At the ωB97M-V/SMD//B3LYP-D4 with no outer waters level, aqueous-phase [Mn(H2PO4)(H2O)5]+ (octahedral, sextet, ligand bound by 1 phosphoryl O, protonated at phosphoryl O ×2; ligand, in any protonation state: phosphate) shows a HOMO energy of -9.547 eV, a LUMO energy (may be a diffuse state) of 0.407 eV, a continuum solvation energy of -389.1 kJ/mol and a dipole moment (about the center of mass) of 17.34 D. According to ωB97M-V/SMD//B3LYP-D4 with no outer waters, the aqueous [Sb(C2H4NO2)(OH)2(H2O)] complex (roughly square pyramidal, singlet, ligand bound by 1 amine N and 1 carboxyl O; ligand, in any protonation state: glycinate) has a HOMO energy of -9.372 eV, a LUMO energy (may be a diffuse state) of 0.823 eV, a continuum solvation energy of -136.2 kJ/mol and a dipole moment of 10.82 D. According to ωB97M-V/SMD//B3LYP-D4 with no outer waters, [Ga(C3H7NO2)(OH)(H2O)4]²⁺(aq) (octahedral, singlet, ligand bound by 1 carboxyl O, protonated at amine N; ligand, in any protonation state: β-alaninate) has a HOMO energy of -10.728 eV, a LUMO energy (may be a diffuse state) of 0.319 eV, a continuum solvation energy of -878.7 kJ/mol and a dipole moment (about the center of mass) of 11.12 D. According to ωB97M-V/SMD//B3LYP-D4 with no outer waters, aqueous [SbF2(OH)3]²⁻ (roughly square pyramidal, singlet) has a HOMO energy of -8.397 eV, a LUMO energy (may be a diffuse state) of 1.184 eV, a continuum solvation energy of -876.3 kJ/mol and a dipole moment (about the center of mass) of 4.24 D. At the ωB97M-V/SMD//B3LYP-D4 with no outer waters level, HS⁻(aq) (singlet; ligand, in any protonation state: sulfide) shows a HOMO energy of -7.471 eV, a LUMO energy (may be a diffuse state) of 1.565 eV, a continuum solvation energy of -258.4 kJ/mol and a dipole moment (about the center of mass) of 0.61 D. At the ωB97M-V/SMD//B3LYP-D4 with no outer waters level, aqueous [Ga(C5H7O2)(H2O)4]²⁺ (octahedral, singlet, ligand bound by 2 carbonyl O; ligand, in any protonation state: acetylacetonate) shows a HOMO energy of -9.425 eV, a LUMO energy (may be a diffuse state) of 0.196 eV, a continuum solvation energy of -865.9 kJ/mol and a dipole moment (about the center of mass) of 9.59 D. At the ωB97M-V/SMD//B3LYP-D4 with no outer waters level, [Fe(NH3)2(OH)(H2O)3]²⁺(aq) (octahedral, sextet) shows a HOMO energy of -10.991 eV, a LUMO energy (may be a diffuse state) of -1.208 eV, a continuum solvation energy of -902.0 kJ/mol and a dipole moment (about the center of mass) of 6.71 D. At the ωB97M-V/SMD//B3LYP-D4 with no outer waters level, [Sn(H3SiO4)(OH)5]2− in water (octahedral, singlet, ligand bound by 1 O, protonated at O ×3; ligand, in any protonation state: silicate) shows a HOMO energy of -10.027 eV, a LUMO energy (may be a diffuse state) of 0.532 eV, a continuum solvation energy of -851.0 kJ/mol and a dipole moment (about the center of mass) of 6.68 D. At the ωB97M-V/SMD//B3LYP-D4 with no outer waters level, [SeO3]2− in water (trigonal pyramidal, singlet) shows a HOMO energy of -8.349 eV, a LUMO energy (may be a diffuse state) of 1.382 eV, a continuum solvation energy of -1021.2 kJ/mol and a dipole moment (about the center of mass) of 6.37 D. At the ωB97M-V/SMD//B3LYP-D4 with no outer waters level, aqueous-phase [Pt(C2H4NO2)(H2O)2]+ (square planar, singlet, ligand bound by 1 amine N and 1 carboxyl O; ligand, in any protonation state: glycinate) shows a HOMO energy of -9.809 eV, a LUMO energy (may be a diffuse state) of 0.497 eV, a continuum solvation energy of -379.4 kJ/mol and a dipole moment (about the center of mass) of 14.95 D. According to ωB97M-V/SMD//B3LYP-D4 with no outer waters, the aqueous [Ga(HO2)3(H2O)2] complex (trigonal bipyramidal, singlet, ligand bound by 3 O, protonated at O ×3; ligand, in any protonation state: peroxide) has a HOMO energy of -9.852 eV, a LUMO energy (may be a diffuse state) of 0.637 eV, a continuum solvation energy of -133.5 kJ/mol and a dipole moment of 4.31 D. According to ωB97M-V/SMD//B3LYP-D4 with no outer waters, [ZnCl3(OH)]2− in water (tetrahedral, singlet) has a HOMO energy of -9.489 eV, a LUMO energy (may be a diffuse state) of 0.962 eV, a continuum solvation energy of -758.6 kJ/mol and a dipole moment (about the center of mass) of 1.85 D. At the ωB97M-V/SMD//B3LYP-D4 with no outer waters level, aqueous-phase [CeF3(H2O)5]+ (dodecahedral, singlet) shows a HOMO energy of -12.138 eV, a LUMO energy (may be a diffuse state) of -1.770 eV, a continuum solvation energy of -421.8 kJ/mol and a dipole moment (about the center of mass) of 11.75 D. At the ωB97M-V/SMD//B3LYP-D4 with no outer waters level, aqueous [Cu(NH3)3(H2O)2]²⁺ (square pyramidal, doublet) shows a HOMO energy of -10.279 eV, a LUMO energy (may be a diffuse state) of -0.582 eV, a continuum solvation energy of -874.3 kJ/mol and a dipole moment (about the center of mass) of 1.14 D. At the ωB97M-V/SMD//B3LYP-D4 with no outer waters level, [Ru(NH3)5(OH)]²⁺(aq) (octahedral, doublet) shows a HOMO energy of -8.979 eV, a LUMO energy (may be a diffuse state) of -0.403 eV, a continuum solvation energy of -865.5 kJ/mol and a dipole moment (about the center of mass) of 8.92 D. According to ωB97M-V/SMD//B3LYP-D4 with no outer waters, aqueous [TaF7]²⁻ (capped trigonal prismatic, singlet) has a HOMO energy of -11.621 eV, a LUMO energy (may be a diffuse state) of 1.148 eV, a continuum solvation energy of -817.2 kJ/mol and a dipole moment (about the center of mass) of 1.19 D.